First-principles data

We ran r²SCAN on monoclinic SnGe2O6 (C2/c) and found that its magnetic moment is 0.00 μ_B/atom. We ran r²SCAN on tetragonal intermetallic GdCo4Sn6 (I-42m) and found that its magnetic moment is 0.80 μ_B/atom. We ran r²SCAN on orthorhombic barium magnesium fluoride (BaMgF4) (Cmc2_1) and found that its magnetic moment is 0.00 μ_B/atom. We ran r²SCAN on trigonal Ba3NiSb2O9 (P-3m1) and found that its magnetic moment is 0.00 μ_B/atom. We ran r²SCAN on rhombohedral calcium yttrium selenide Ca4YSe5 (R-3m) and found that its magnetic moment is 0.00 μ_B/atom. When SrCu2O3 (Cmmm) is calculated with r²SCAN, the magnetic moment is 0.00 μ_B/atom. When hexagonal hafnium vanadium germanide Hf3V2Ge3 (P6_3/mcm) is calculated with r²SCAN, the magnetic moment is 0.00 μ_B/atom. We ran r²SCAN+rVV10 on orthorhombic titanium indium antimonide Ti5In2Sb (Fmmm) and found that its magnetic moment is 0.00 μ_B/atom. We ran r²SCAN on FeNiSb4 (P2/m) and found that its magnetic moment is 0.00 μ_B/atom. When Ho3Cu4Ge4 (Immm) is calculated with r²SCAN (remark: 4f moments left out), the magnetic moment is 0.00 μ_B/atom. We ran r²SCAN on orthorhombic strontium gallium oxide Sr2Ga2O5 (Ima2) and found that its magnetic moment is 0.00 μ_B/atom. We ran r²SCAN on cubic strontium ruthenium hydride Sr2RuH6 (Fm-3m) and found that its magnetic moment is 0.00 μ_B/atom. When monoclinic vanadium telluride V3Te4 (C2/m) is calculated with r²SCAN (remark: the magnetic order is undecided), the magnetic moment is 1.00 μ_B/atom. We ran r²SCAN on LiCdBO3 (P-1) and found that its magnetic moment is 0.00 μ_B/atom. We ran r²SCAN on hexagonal Sc4SbTe3 (P6_3/mmc) and found that its magnetic moment is 0.00 μ_B/atom. When spinel MgRh2O4 (Fd-3m) is calculated with r²SCAN, the magnetic moment is 0.00 μ_B/atom. When beta-Sr2SiO4 (P21/c) is calculated with r²SCAN, the magnetic moment is 0.00 μ_B/atom. We ran r²SCAN on MgSiF6 (R-3) and found that its magnetic moment is 0.00 μ_B/atom. We ran r²SCAN on monoclinic yttrium aluminum silicide Y2Al3Si2 (C2/m) and found that its magnetic moment is 0.00 μ_B/atom. We ran r²SCAN on beta-gallium oxyhydroxide and found that its magnetic moment is 0.00 μ_B/atom. We ran r²SCAN on monoclinic intermetallic Cu6Al5 (Cm) and found that its magnetic moment is 0.00 μ_B/atom. We ran r²SCAN on orthorhombic intermetallic YFeAl (Imma) (remark: the magnetic order is undecided) and found that its magnetic moment is 0.00 μ_B/atom. Experiment gives YFeAl (MgZn2 type, P63/mmc) a saturation moment per atom of 0.033 μB. We ran r²SCAN on orthorhombic intermetallic Zr2Ni3 (Cmcm) and found that its magnetic moment is 0.00 μ_B/atom. When CsNa2Sb (Pmmn) is calculated with r²SCAN+rVV10, the magnetic moment is 0.00 μ_B/atom.